Relaxed structures from a DFT study of an N vacancy near the interface of Si2N2O on Si(001)

They can include metastable forms and reference structures, such as a clean host or a free molecule. Learned potentials proposed many of the starting structures, and made any amorphous part.

A periodic cell (H8N49O25Si161, charge -1), relaxed in r2SCAN:
243
Lattice="11.5491 0 0 0 11.5491 0 -0.0578 0.2343 28.0609" pbc="T T T"
O 7.356 7.495 0.092
N 11.327 0.24 0.166
N 3.502 3.348 0.366
Si 9.495 3.916 0.722
Si 6.539 11.497 0.674
Si 1.383 0.345 0.888
Si 5.103 3.709 0.927
Si 5.89 7.641 0.854
Si 1.37 7.779 0.904
Si 9.702 0.1 0.982
Si 10.482 7.804 0.989
Si 2.074 4.032 1.149
Si 1.9 9.813 2.037
Si 5.817 1.815 2.109
Si 9.626 5.868 2.084
Si 5.962 9.647 2.094
Si 5.589 5.718 2.183
Si 9.757 9.671 2.246
Si 9.526 2.06 2.251
Si 1.673 2.089 2.414
Si 1.925 5.989 2.366
Si 7.645 5.805 3.449
Si 3.898 9.746 3.377
Si 3.808 1.908 3.487
Si 7.627 1.978 3.595
Si 11.478 5.767 3.6
Si 7.786 9.605 3.567
Si 0.093 9.736 3.613
Si 11.361 2.03 3.743
Si 3.829 5.92 3.691
Si 3.834 3.87 4.872
Si 7.672 3.924 4.902
Si 7.683 7.69 4.917
Si 11.534 7.752 4.921
Si 3.867 7.882 4.92
Si 3.826 11.579 4.883
Si 7.698 11.564 4.912
Si 11.512 0.058 5.01
Si 11.477 3.934 5.051
Si 1.928 3.873 6.277
Si 5.743 3.914 6.257
Si 9.544 3.913 6.343
Si 9.605 7.724 6.304
Si 1.924 7.761 6.278
Si 5.768 7.776 6.307
Si 1.925 11.596 6.297
Si 5.752 11.582 6.254
Si 9.581 11.568 6.333
Si 5.755 1.975 7.608
Si 1.938 5.801 7.623
Si 1.921 1.969 7.655
Si 9.586 1.962 7.664
Si 5.736 5.813 7.65
Si 9.586 5.812 7.702
Si 9.577 9.649 7.688
Si 1.897 9.673 7.662
Si 5.757 9.697 7.666
Si -0.018 1.966 9.005
Si 3.843 1.986 9
Si 7.656 1.953 9.001
Si 0.01 5.767 8.999
Si 3.821 5.783 9.029
Si 7.65 5.791 9.046
Si 3.827 9.678 9.029
Si 11.529 9.657 9.029
Si 7.655 9.679 9.051
Si 0.006 7.689 10.338
Si 3.823 7.719 10.349
Si 3.831 0.087 10.376
Si 7.658 3.83 10.406
Si -0.002 3.858 10.415
Si 3.81 3.861 10.428
Si 7.644 7.73 10.37
Si -0.016 11.606 10.375
Si 7.659 11.618 10.406
Si 9.611 7.681 11.649
Si 1.911 0.121 11.744
Si 1.917 7.708 11.716
Si 5.722 7.673 11.72
Si 9.608 11.597 11.731
Si 5.737 3.811 11.784
Si 9.599 3.821 11.755
Si 1.895 3.865 11.841
Si 5.728 11.625 11.775
Si 9.561 5.786 13.032
Si 5.688 9.63 12.999
Si 9.64 9.607 12.972
Si 1.911 9.695 12.976
Si 5.75 5.739 13.093
Si 9.65 1.913 13.185
Si 1.924 5.833 13.161
Si 1.885 1.948 13.289
Si 5.702 1.945 13.269
Si 7.668 9.514 14.211
Si 0.018 9.768 14.321
Si 7.672 5.738 14.448
Si 11.465 5.92 14.391
Si 3.77 9.647 14.375
Si 7.722 1.912 14.532
Si 3.876 5.753 14.524
Si 11.502 1.952 14.717
Si 3.781 1.907 14.755
Si 7.661 11.346 15.596
Si 7.59 7.71 15.721
Si 3.833 7.75 15.729
Si 11.472 7.914 15.658
Si -0.029 4.096 15.829
Si 7.809 3.872 15.905
Si 3.757 11.348 15.997
Si 11.469 11.402 16.021
Si 3.789 3.94 16.087
Si 1.826 7.1 16.632
Si 9.528 8.21 16.897
Si 5.859 10.68 16.916
Si 5.675 8.185 17.067
Si 5.881 3.662 17.22
Si 9.367 11.103 17.173
Si 9.73 4.397 17.311
Si 1.763 4.519 17.278
Si 1.809 11.052 17.481
O 9.302 0.995 18.014
N 1.656 6.086 18.066
N 9.084 9.576 18.051
N 6.093 2.205 18.28
H 10.053 3.343 18.296
O 5.346 7.296 18.447
O 1.43 3.48 18.524
Si 9.768 6.579 18.453
N 1.977 0.774 18.65
N 6.306 4.706 18.613
Si 6.18 0.513 18.728
N 8.27 7.146 19.122
Si 5.52 5.999 19.419
Si 8.873 1.484 19.488
Si 1.744 2.256 19.49
Si 6.652 3.289 19.505
Si 8.304 8.848 19.478
Si 1.672 9.604 19.546
Si 1.128 6.581 19.636
N 11.036 7.078 19.605
N 4.875 11.255 19.615
Si 3.346 0.416 19.744
N 7.521 0.503 19.885
O 6.833 9.412 19.942
O 0.081 9.694 19.927
N 3.398 2.11 20.04
N 8.251 3.041 19.973
N 4.122 5.176 20.002
H 7.953 6.671 19.962
N 2.128 8.003 20.208
O 10.151 1.223 20.456
N 2.53 10.691 20.61
Si 4.144 3.476 20.697
Si 10.878 8.442 20.669
Si 5.529 10.05 20.746
N 1.339 5.387 20.809
O 6.275 6.498 20.837
O 5.738 3.179 20.864
N 9.258 8.824 20.929
N 0.826 2.544 21.002
Si 3.005 5.531 21.23
N 4.737 8.637 21.418
Si 7.505 0.369 21.595
Si 10.854 2.124 21.615
Si 8.431 3.299 21.685
Si 3.069 8.2 21.731
O 10.04 3.544 21.808
Si 1.351 3.976 21.807
N 3.07 3.954 21.899
N 6.038 11.169 21.996
H 7.687 4.469 22.126
Si 5.909 7.49 22.096
O 0 8.242 22.149
Si 2.416 10.824 22.275
N 8.729 11.012 22.337
N 8.043 1.803 22.498
N 3.065 6.662 22.482
Si 8.701 9.325 22.463
N 7.18 8.51 22.732
O 3.613 0.202 22.757
O 1.07 11.472 22.841
N 2.577 9.293 22.951
Si 5.14 0.353 23.225
N 10.752 1.469 23.235
Si 9.144 0.749 23.412
N 5.176 2.067 23.386
H 6.054 2.567 23.401
N 0.819 4.316 23.46
N 5.378 6.426 23.459
H 6.799 8.858 23.613
Si 11.11 8.102 23.71
Si 0.818 1.128 23.896
O 7.939 6.085 23.853
N 10.532 6.528 23.92
N 9.747 9.152 23.899
N 2.208 2.165 23.966
Si 3.765 6.026 23.964
Si 3.883 2.647 24.3
N 3.507 4.36 24.447
Si 11.319 5.142 24.441
Si 6.519 5.994 24.605
Si 2.202 9.38 24.61
Si 1.903 3.716 24.674
Si 9.206 5.972 24.805
N 0.883 8.242 24.821
N 5.417 11.382 24.821
H 1.785 10.714 24.928
N 8.525 11.588 24.903
N 9.872 4.385 25.017
H 5.209 10.439 25.123
O 6.55 4.495 25.227
Si 9.216 10.056 25.267
N 3.197 6.819 25.395
O 0.578 0.749 25.46
O 3.467 9.325 25.709
O 6.433 7.139 25.768
N 0.646 5.584 25.903
Si 1.504 7.023 25.871
N 4.13 2.107 25.971
Si 5.416 0.998 26.073
N 6.864 1.975 26.145
O 8.089 9.212 26.1
O 8.914 6.707 26.227
N 9.792 1.761 26.323
N 1.638 3.285 26.339
O 10.424 10.512 26.27
Si 8.257 0.998 26.366
Si 9.76 3.458 26.443
Si 10.98 0.501 26.54
Si 6.875 3.643 26.597
Si 7.702 7.728 26.594
Si 3.551 7.978 26.633
Si 2.94 2.46 27.144
Si 0.792 4.453 27.268
N 8.368 3.904 27.365
N 1.991 7.716 27.382
O 5.441 11.679 27.462
O 5.779 4.246 27.581
H 10.023 8.178 27.637
N 10.787 3.994 27.698
O 4.716 8.045 27.718
O 2.4 1.037 27.779
N 8.14 0.297 28

A periodic cell (H8N49O25Si161, charge +1), relaxed in HSE06:
243
Lattice="11.5491 0 0 0 11.5491 0 -0.0578 0.2343 28.0609" pbc="T T T"
O 7.362 7.503 0.096
N 11.324 0.231 0.168
N 3.505 3.333 0.371
Si 9.503 3.913 0.72
Si 6.543 11.496 0.672
Si 1.378 0.335 0.895
Si 5.103 3.697 0.938
Si 5.9 7.635 0.866
Si 1.365 7.763 0.907
Si 9.703 0.103 0.985
Si 10.478 7.809 1.011
Si 2.079 4.022 1.145
Si 1.89 9.807 2.042
Si 5.814 1.809 2.119
Si 9.623 5.868 2.09
Si 5.962 9.652 2.097
Si 5.59 5.714 2.192
Si 9.528 2.065 2.252
Si 9.756 9.681 2.26
Si 1.669 2.086 2.415
Si 1.921 5.981 2.369
Si 3.894 9.761 3.376
Si 3.804 1.916 3.488
Si 7.644 5.813 3.454
Si 7.627 1.992 3.597
Si 11.473 5.776 3.603
Si 7.782 9.621 3.573
Si 0.09 9.749 3.623
Si 11.357 2.045 3.748
Si 3.827 5.932 3.692
Si 3.822 0.045 4.888
Si 3.829 3.882 4.868
Si 7.667 3.938 4.903
Si 7.677 7.705 4.915
Si 11.526 7.766 4.92
Si 3.86 7.901 4.915
Si 7.694 11.583 4.914
Si 11.506 0.078 5.018
Si 11.471 3.949 5.055
Si 1.919 0.073 6.299
Si 5.751 0.062 6.257
Si 1.924 3.896 6.272
Si 5.736 3.937 6.251
Si 9.535 3.937 6.344
Si 9.596 7.749 6.302
Si 1.917 7.786 6.273
Si 5.761 7.803 6.3
Si 9.571 11.597 6.341
Si 5.752 2.01 7.612
Si 1.929 5.828 7.613
Si 5.725 5.842 7.638
Si 1.913 1.999 7.654
Si 9.569 1.997 7.674
Si 9.574 5.84 7.697
Si 1.889 9.699 7.656
Si 5.753 9.724 7.664
Si 9.565 9.675 7.688
Si 3.838 2.024 8.995
Si 7.642 2.008 9.023
Si 11.52 2.002 8.999
Si 0 5.799 8.985
Si 3.812 5.818 9.015
Si 7.634 5.832 9.035
Si 3.819 9.715 9.019
Si 11.519 9.689 9.021
Si 7.645 9.719 9.057
Si -0.01 7.721 10.323
Si 3.813 7.755 10.331
Si 3.825 0.126 10.365
Si 7.643 0.115 10.411
Si 11.518 0.092 10.362
Si -0.019 3.899 10.403
Si 3.804 3.905 10.418
Si 7.639 3.904 10.426
Si 7.627 7.764 10.365
Si 9.598 7.727 11.638
Si 9.6 0.102 11.726
Si 1.899 0.164 11.718
Si 5.701 7.725 11.715
Si 1.904 7.754 11.691
Si 5.71 0.126 11.777
Si 1.883 3.897 11.818
Si 5.706 3.883 11.809
Si 9.596 3.893 11.766
Si 1.893 9.739 12.944
Si 5.677 9.675 12.994
Si 9.604 9.653 12.95
Si 5.719 5.824 13.133
Si 1.909 5.872 13.117
Si 9.553 5.86 13.062
Si 9.631 1.976 13.174
Si 1.874 1.99 13.259
Si 5.697 2.002 13.265
Si 7.648 9.549 14.212
Si 3.747 9.689 14.343
Si -0.008 9.825 14.269
Si 11.48 5.979 14.386
Si 7.712 1.946 14.529
Si 3.819 5.801 14.537
Si 7.656 5.776 14.473
Si 3.761 1.966 14.721
Si 11.496 2.048 14.675
Si 7.622 11.377 15.597
Si 7.574 7.752 15.729
Si 11.477 7.997 15.654
Si 3.765 7.823 15.755
Si 7.801 3.893 15.907
Si -0.028 4.181 15.851
Si 3.786 11.403 15.935
Si 11.39 11.499 15.915
Si 3.794 3.979 16.087
Si 9.526 8.219 16.906
Si 5.835 10.677 16.932
Si 1.793 7.756 17.053
Si 5.651 8.171 17.087
Si 5.881 3.652 17.231
Si 9.339 11.142 17.15
Si 9.713 4.433 17.327
Si 1.786 4.584 17.311
Si 1.768 11.178 17.251
O 9.279 1.005 18.015
N 1.681 6.251 18.014
N 9.143 9.61 18.031
O 1.72 9.442 18.064
N 6.064 2.181 18.267
H 10.043 3.364 18.29
O 5.326 7.246 18.437
O 1.469 3.469 18.485
Si 9.776 6.601 18.475
N 1.885 0.642 18.623
N 6.303 4.676 18.619
Si 6.122 0.494 18.757
N 8.3 7.203 19.141
Si 1.703 2.199 19.447
Si 5.495 5.95 19.423
Si 8.835 1.461 19.496
Si 6.633 3.249 19.506
Si 8.364 8.903 19.475
N 11.074 7.095 19.596
N 4.822 11.181 19.636
Si 3.273 0.304 19.738
Si 1.137 6.523 19.677
Si 1.458 9.389 19.8
N 7.474 0.493 19.889
H 7.901 6.726 19.943
O 6.873 9.411 19.95
N 3.348 2.019 19.961
N 8.236 3.019 19.966
N 4.098 5.105 19.984
N 2.162 7.878 20.301
O 10.116 1.17 20.446
N 2.388 10.607 20.597
Si 4.106 3.385 20.655
Si 11.004 8.491 20.655
O 5.695 3.095 20.836
N 1.338 5.297 20.787
O 6.27 6.442 20.818
Si 5.553 10.008 20.77
N 0.796 2.481 20.949
N 9.393 8.964 20.864
Si 3.004 5.454 21.241
N 4.773 8.583 21.427
Si 7.492 0.355 21.61
Si 10.829 2.071 21.601
Si 8.425 3.276 21.682
O 10.037 3.501 21.778
Si 1.341 3.886 21.802
Si 3.126 8.122 21.791
N 3.054 3.86 21.87
N 6.039 11.135 22.005
H 7.684 4.452 22.113
Si 5.953 7.436 22.094
O 0.019 8.242 22.172
Si 2.402 10.764 22.287
N 8.719 11.008 22.343
Si 8.765 9.327 22.433
N 8.037 1.789 22.496
N 3.092 6.574 22.498
O 3.614 11.733 22.617
N 7.272 8.435 22.664
O 1.07 11.415 22.868
N 2.629 9.247 22.976
Si 5.109 0.328 23.209
N 10.754 1.43 23.218
Si 9.136 0.737 23.422
N 5.151 2.036 23.378
H 6.038 2.516 23.436
N 0.806 4.259 23.435
N 5.409 6.404 23.469
H 6.995 8.651 23.623
Si 11.125 8.092 23.734
Si 0.813 1.092 23.902
O 7.958 6.055 23.875
N 10.548 6.518 23.933
N 9.769 9.156 23.889
N 2.197 2.134 23.962
Si 3.796 5.981 23.988
Si 3.869 2.613 24.31
N 3.496 4.324 24.43
Si 11.326 5.114 24.419
Si 6.542 5.968 24.626
Si 2.228 9.349 24.641
Si 1.89 3.695 24.681
Si 9.226 5.96 24.828
N 0.901 8.222 24.835
N 5.355 11.367 24.807
H 1.825 10.698 24.916
N 8.521 11.582 24.906
N 9.888 4.373 25.019
H 5.214 10.415 25.113
O 6.545 4.475 25.244
Si 9.215 10.051 25.264
N 3.222 6.801 25.396
O 0.569 0.706 25.456
O 3.469 9.297 25.748
O 6.453 7.12 25.776
N 0.705 5.523 25.854
Si 1.528 6.986 25.866
N 4.128 2.09 25.974
Si 5.413 0.981 26.067
N 6.863 1.957 26.14
O 8.091 9.19 26.072
O 8.932 6.701 26.242
N 9.797 1.75 26.317
N 1.639 3.242 26.341
O 10.409 10.501 26.276
Si 8.26 0.991 26.377
Si 9.768 3.445 26.444
Si 10.975 0.484 26.546
Si 6.879 3.62 26.609
Si 7.715 7.718 26.604
Si 3.558 7.944 26.657
Si 2.943 2.438 27.157
Si 0.805 4.423 27.258
N 8.378 3.885 27.364
N 1.993 7.666 27.388
O 5.458 11.663 27.453
O 5.796 4.22 27.603
N 10.792 3.999 27.691
O 4.718 8.009 27.738
H 10.012 8.187 27.662
O 2.405 1.02 27.797
N 8.145 0.299 28.007

A periodic cell (H8N49O25Si161, net moment 1 μB), relaxed in HSE06:
243
Lattice="11.5491 0 0 0 11.5491 0 -0.0578 0.2343 28.0609" pbc="T T T"
O 7.343 7.508 0.08
N 11.325 0.236 0.157
N 3.504 3.341 0.374
Si 9.503 3.914 0.723
Si 6.545 11.509 0.667
Si 5.881 7.648 0.843
Si 1.378 0.344 0.884
Si 5.102 3.704 0.939
Si 1.365 7.776 0.9
Si 9.704 0.105 0.971
Si 10.477 7.806 1.006
Si 2.078 4.027 1.149
Si 1.889 9.813 2.038
Si 5.817 1.814 2.121
Si 9.625 5.866 2.092
Si 5.96 9.656 2.088
Si 5.585 5.725 2.182
Si 9.755 9.681 2.249
Si 9.529 2.061 2.251
Si 1.671 2.087 2.414
Si 1.923 5.989 2.365
Si 7.641 5.81 3.449
Si 3.894 9.754 3.374
Si 3.806 1.908 3.488
Si 7.63 1.984 3.599
Si 11.476 5.77 3.602
Si 7.781 9.612 3.565
Si 0.088 9.743 3.617
Si 11.359 2.035 3.747
Si 3.827 5.927 3.691
Si 3.832 3.874 4.869
Si 7.668 3.932 4.902
Si 7.678 7.697 4.914
Si 11.528 7.757 4.919
Si 3.863 7.892 4.917
Si 3.824 11.584 4.887
Si 7.695 11.57 4.913
Si 11.508 0.066 5.016
Si 11.475 3.94 5.054
Si 1.921 0.054 6.298
Si 1.927 3.879 6.274
Si 5.739 3.921 6.255
Si 9.538 3.922 6.344
Si 9.599 7.732 6.302
Si 1.92 7.771 6.274
Si 5.764 7.786 6.303
Si 5.752 11.591 6.258
Si 9.573 11.577 6.339
Si 5.754 1.987 7.613
Si 1.934 5.81 7.616
Si 5.731 5.823 7.646
Si 1.917 1.978 7.654
Si 9.574 1.975 7.671
Si 9.579 5.823 7.701
Si 1.893 9.68 7.659
Si 5.756 9.704 7.668
Si 9.57 9.656 7.69
Si 3.84 1.996 8.998
Si 7.648 1.971 9.02
Si 11.524 1.974 9
Si 0.006 5.775 8.99
Si 3.816 5.793 9.022
Si 7.642 5.805 9.046
Si 3.822 9.689 9.024
Si 11.524 9.665 9.025
Si 7.65 9.69 9.06
Si -0.001 7.696 10.33
Si 3.817 7.729 10.34
Si 3.828 0.097 10.371
Si -0.011 3.868 10.406
Si 3.806 3.873 10.423
Si 7.65 3.86 10.423
Si 7.635 7.739 10.377
Si 7.65 11.63 10.418
Si 11.524 11.614 10.368
Si 9.611 7.698 11.649
Si 1.904 0.128 11.729
Si 1.91 7.723 11.705
Si 5.706 7.696 11.725
Si 9.608 11.611 11.734
Si 5.718 3.833 11.801
Si 9.605 3.843 11.768
Si 1.887 3.858 11.829
Si 5.714 11.636 11.783
Si 9.558 5.813 13.05
Si 5.673 9.644 13.014
Si 9.632 9.62 12.974
Si 1.901 9.707 12.963
Si 1.915 5.834 13.125
Si 5.733 5.772 13.114
Si 9.648 1.927 13.189
Si 1.88 1.948 13.277
Si 5.698 1.958 13.271
Si 7.66 9.523 14.21
Si 0.016 9.781 14.314
Si 11.474 5.922 14.382
Si 3.744 9.652 14.375
Si 7.718 1.913 14.529
Si 3.845 5.74 14.519
Si 7.663 5.748 14.461
Si 3.769 1.902 14.74
Si 11.507 1.956 14.708
Si 7.652 11.348 15.598
Si 3.762 7.745 15.735
Si 7.58 7.725 15.72
Si 11.492 7.928 15.66
Si -0.029 4.107 15.831
Si 7.803 3.869 15.898
Si 3.751 11.355 15.991
Si 11.46 11.414 16.013
Si 3.792 3.925 16.085
Si 9.527 8.2 16.897
Si 5.847 10.673 16.912
Si 1.807 7.577 17.023
Si 5.645 8.163 17.058
Si 5.887 3.654 17.231
Si 9.36 11.103 17.17
Si 9.717 4.402 17.306
Si 1.767 4.5 17.306
Si 1.806 11.09 17.476
O 9.302 0.984 18.017
N 1.653 6.111 17.998
N 9.089 9.569 18.03
N 6.09 2.195 18.273
H 10.037 3.336 18.273
O 5.335 7.264 18.428
O 1.435 3.481 18.537
Si 9.764 6.571 18.453
N 6.308 4.69 18.613
Si 6.175 0.504 18.732
N 1.974 0.786 18.655
N 8.269 7.15 19.107
Si 5.518 5.981 19.419
Si 8.871 1.473 19.491
Si 1.749 2.255 19.514
Si 6.654 3.271 19.506
Si 8.31 8.851 19.466
Si 1.686 9.554 19.507
Si 1.131 6.553 19.626
N 11.036 7.04 19.599
N 4.873 11.245 19.611
Si 3.341 0.399 19.746
N 7.514 0.5 19.881
H 7.928 6.68 19.939
O 6.837 9.416 19.921
O 0.096 9.643 19.879
N 3.399 2.095 20.047
N 8.256 3.031 19.962
N 4.123 5.151 19.994
N 2.139 7.966 20.199
O 10.153 1.217 20.449
N 2.526 10.653 20.584
Si 4.149 3.46 20.703
Si 10.884 8.419 20.654
Si 5.538 10.044 20.745
N 1.354 5.363 20.791
O 6.272 6.489 20.825
O 5.742 3.164 20.86
N 9.269 8.828 20.907
N 0.824 2.54 21.002
Si 3.013 5.519 21.225
N 4.745 8.628 21.407
Si 7.505 0.363 21.594
Si 10.85 2.114 21.614
Si 8.434 3.285 21.678
Si 3.078 8.19 21.722
O 10.04 3.532 21.797
Si 1.358 3.963 21.817
N 3.075 3.946 21.899
N 6.039 11.164 21.994
H 7.688 4.456 22.115
Si 5.91 7.479 22.09
O -0.009 8.221 22.135
Si 2.414 10.807 22.254
N 8.729 11.004 22.328
Si 8.709 9.319 22.448
N 8.049 1.792 22.488
N 3.08 6.652 22.47
O 3.615 0.191 22.715
N 7.187 8.5 22.707
O 1.082 11.479 22.82
N 2.575 9.28 22.936
Si 5.129 0.35 23.218
N 10.756 1.456 23.225
Si 9.149 0.74 23.404
N 5.165 2.062 23.382
H 6.047 2.554 23.409
N 0.817 4.312 23.456
N 5.383 6.423 23.456
H 6.809 8.852 23.587
Si 11.107 8.092 23.7
Si 0.823 1.122 23.887
O 7.94 6.072 23.855
N 10.529 6.523 23.928
N 9.75 9.15 23.883
N 2.204 2.17 23.964
Si 3.769 6.023 23.962
Si 3.876 2.646 24.302
N 3.502 4.361 24.442
Si 11.317 5.137 24.44
Si 6.522 5.999 24.609
Si 2.195 9.366 24.596
Si 1.9 3.722 24.681
Si 9.203 5.966 24.812
N 0.88 8.228 24.806
N 5.399 11.386 24.816
H 1.766 10.701 24.896
N 8.531 11.59 24.896
N 9.876 4.385 25.024
H 5.179 10.45 25.125
O 6.548 4.511 25.251
Si 9.221 10.056 25.254
O 0.578 0.737 25.447
N 3.196 6.826 25.384
O 3.449 9.326 25.703
O 6.435 7.157 25.754
N 0.669 5.563 25.888
Si 1.506 7.016 25.86
N 4.131 2.112 25.97
Si 5.42 1.008 26.065
N 6.871 1.979 26.135
O 8.101 9.211 26.088
O 8.906 6.705 26.228
N 9.798 1.76 26.317
N 1.642 3.276 26.341
O 10.425 10.512 26.258
Si 8.263 1 26.361
Si 9.766 3.455 26.447
Si 10.981 0.497 26.529
Si 6.882 3.642 26.605
Si 7.701 7.736 26.587
Si 3.54 7.982 26.628
Si 2.943 2.457 27.148
Si 0.799 4.445 27.265
N 8.378 3.895 27.371
N 1.981 7.71 27.375
O 5.451 11.696 27.457
O 5.795 4.225 27.605
N 10.793 3.995 27.699
O 4.701 8.043 27.716
H 10.011 8.17 27.656
O 2.4 1.038 27.786
N 8.144 0.306 27.997

A periodic cell (H8N49O25Si161, net moment 1 μB), relaxed in HSE06:
243
Lattice="11.5491 0 0 0 11.5491 0 -0.0578 0.2343 28.0609" pbc="T T T"
O 7.358 7.516 0.094
N 11.322 0.235 0.17
N 3.505 3.339 0.377
Si 9.504 3.916 0.727
Si 6.542 11.504 0.674
Si 1.377 0.342 0.892
Si 5.103 3.703 0.943
Si 5.897 7.642 0.863
Si 1.368 7.77 0.908
Si 9.701 0.105 0.983
Si 10.48 7.808 1.009
Si 2.079 4.026 1.152
Si 1.89 9.812 2.039
Si 5.815 1.813 2.122
Si 9.625 5.869 2.093
Si 5.96 9.656 2.095
Si 5.591 5.719 2.192
Si 9.527 2.064 2.254
Si 9.755 9.68 2.254
Si 1.669 2.088 2.417
Si 1.923 5.986 2.371
Si 3.892 9.757 3.373
Si 3.803 1.912 3.489
Si 7.644 5.81 3.454
Si 7.627 1.987 3.599
Si 11.475 5.772 3.603
Si 7.782 9.615 3.568
Si 0.089 9.744 3.617
Si 11.357 2.039 3.748
Si 3.827 5.93 3.693
Si 3.829 3.877 4.868
Si 7.668 3.933 4.904
Si 7.676 7.701 4.914
Si 11.526 7.761 4.917
Si 3.858 7.897 4.914
Si 3.819 11.586 4.884
Si 7.694 11.574 4.911
Si 11.507 0.069 5.012
Si 11.472 3.943 5.054
Si 5.747 11.596 6.25
Si 1.918 0.06 6.296
Si 1.924 3.886 6.272
Si 5.736 3.927 6.251
Si 9.536 3.926 6.343
Si 9.597 7.739 6.297
Si 1.916 7.777 6.271
Si 5.759 7.794 6.297
Si 9.574 11.581 6.332
Si 1.913 1.984 7.65
Si 5.748 1.991 7.601
Si 1.928 5.818 7.613
Si 5.723 5.833 7.635
Si 9.574 1.977 7.662
Si 9.574 5.831 7.694
Si 1.887 9.686 7.656
Si 5.75 9.712 7.66
Si 9.567 9.662 7.684
Si 3.836 2.005 8.99
Si 7.644 1.973 8.999
Si 11.52 1.983 8.995
Si -0.002 5.787 8.984
Si 3.812 5.805 9.013
Si 7.634 5.819 9.029
Si 3.817 9.698 9.019
Si 7.644 9.699 9.047
Si 11.518 9.673 9.021
Si -0.011 7.706 10.327
Si 3.812 7.74 10.334
Si 3.823 0.107 10.363
Si 7.644 0.088 10.403
Si -0.019 3.88 10.395
Si 3.802 3.886 10.409
Si 7.639 3.866 10.385
Si 7.627 7.751 10.363
Si 11.517 11.623 10.362
Si 9.596 7.708 11.642
Si 1.898 0.143 11.72
Si 9.578 3.859 11.732
Si 1.904 7.732 11.696
Si 5.703 7.702 11.715
Si 9.597 11.621 11.722
Si 5.723 3.841 11.772
Si 1.883 3.883 11.811
Si 5.712 11.645 11.771
Si 9.539 5.814 13.028
Si 9.618 9.632 12.967
Si 1.896 9.718 12.951
Si 5.669 9.653 13.002
Si 1.913 5.85 13.124
Si 5.742 5.77 13.088
Si 5.695 1.976 13.248
Si 9.616 1.955 13.152
Si 1.87 1.976 13.252
Si 7.648 9.54 14.213
Si 0.007 9.809 14.296
Si 11.456 5.942 14.355
Si 3.74 9.668 14.364
Si 7.705 1.934 14.522
Si 3.86 5.75 14.495
Si 7.656 5.761 14.456
Si 11.472 2.024 14.647
Si 3.766 1.929 14.706
Si 11.455 7.939 15.622
Si 7.611 11.369 15.6
Si 3.816 7.749 15.704
Si 7.576 7.74 15.724
Si 11.505 4.142 15.821
Si 7.795 3.887 15.902
Si 11.4 11.514 15.925
Si 3.734 11.395 15.958
Si 3.788 3.939 16.064
Si 1.809 7.267 16.724
Si 9.526 8.223 16.894
Si 5.81 10.685 16.924
Si 5.652 8.175 17.075
Si 9.341 11.145 17.142
Si 5.871 3.649 17.225
Si 9.713 4.434 17.312
Si 1.766 4.49 17.288
Si 1.731 11.224 17.336
O 9.282 1.006 18.02
N 1.673 6.092 18.019
N 9.139 9.612 18.023
O 1.621 9.764 18.166
N 6.061 2.19 18.277
H 10.03 3.369 18.283
O 5.337 7.263 18.436
O 1.431 3.456 18.513
Si 9.789 6.615 18.467
N 1.922 0.753 18.647
N 6.294 4.685 18.61
Si 6.123 0.501 18.754
N 8.312 7.206 19.147
Si 5.5 5.968 19.418
Si 8.841 1.476 19.495
Si 1.727 2.236 19.499
Si 6.632 3.267 19.506
Si 8.37 8.908 19.473
Si 1.155 6.544 19.638
N 11.092 7.121 19.57
N 4.822 11.205 19.641
Si 3.273 0.344 19.757
Si 1.451 9.468 19.782
N 7.479 0.509 19.891
N 3.368 2.052 20.042
N 8.236 3.035 19.966
N 4.109 5.132 19.999
H 7.929 6.731 19.957
O 6.88 9.428 19.953
N 2.163 7.922 20.261
O 10.123 1.206 20.455
Si 11.03 8.518 20.643
N 2.391 10.659 20.633
Si 4.122 3.425 20.694
N 1.34 5.34 20.796
O 6.274 6.464 20.817
Si 5.553 10.028 20.762
O 5.717 3.14 20.856
N 9.402 8.97 20.862
N 0.804 2.521 20.993
Si 3.003 5.496 21.238
N 4.771 8.61 21.426
Si 7.492 0.37 21.607
Si 10.831 2.108 21.614
Si 8.418 3.292 21.68
O 10.026 3.53 21.794
Si 1.345 3.939 21.816
Si 3.111 8.159 21.763
N 3.06 3.915 21.897
N 6.038 11.153 22.008
H 7.676 4.465 22.116
Si 5.949 7.461 22.085
O 0.017 8.233 22.171
Si 2.403 10.795 22.309
N 8.721 11.023 22.343
Si 8.77 9.339 22.421
N 8.034 1.803 22.499
N 3.091 6.618 22.493
O 3.612 0.197 22.692
N 7.271 8.454 22.661
O 1.066 11.436 22.895
N 2.619 9.266 22.975
Si 5.122 0.343 23.223
N 10.75 1.458 23.23
Si 9.136 0.753 23.418
N 5.161 2.053 23.389
H 6.044 2.541 23.424
N 0.812 4.299 23.456
N 5.406 6.423 23.465
H 6.981 8.695 23.608
Si 11.124 8.102 23.728
Si 0.811 1.122 23.91
O 7.955 6.068 23.877
N 10.541 6.533 23.95
N 9.77 9.17 23.884
N 2.198 2.161 23.971
Si 3.791 6.008 23.976
Si 3.873 2.635 24.309
N 3.505 4.348 24.444
Si 11.325 5.136 24.442
Si 6.536 5.987 24.623
Si 2.224 9.36 24.636
Si 1.899 3.719 24.685
Si 9.218 5.97 24.832
N 0.897 8.233 24.837
N 5.387 11.382 24.82
H 1.812 10.702 24.934
N 8.524 11.596 24.907
N 9.885 4.386 25.031
H 5.217 10.434 25.126
O 6.548 4.497 25.253
Si 9.219 10.063 25.256
N 3.214 6.815 25.396
O 0.573 0.737 25.468
O 3.474 9.312 25.742
O 6.447 7.142 25.772
N 0.686 5.553 25.885
Si 1.523 7.005 25.871
N 4.128 2.104 25.977
Si 5.416 0.999 26.072
N 6.865 1.974 26.148
O 8.098 9.204 26.074
O 8.92 6.707 26.248
N 9.794 1.76 26.328
N 1.643 3.269 26.346
O 10.413 10.513 26.271
Si 8.259 1 26.375
Si 10.974 0.496 26.546
Si 9.768 3.456 26.453
Si 6.881 3.637 26.613
Si 7.71 7.733 26.6
Si 3.557 7.959 26.651
Si 2.943 2.452 27.156
Si 0.803 4.439 27.269
N 8.378 3.897 27.374
N 1.996 7.687 27.39
O 5.452 11.684 27.461
O 5.795 4.23 27.608
N 10.794 3.999 27.703
O 4.716 8.017 27.737
H 10.017 8.181 27.659
O 2.4 1.034 27.794
N 8.142 0.303 28.006
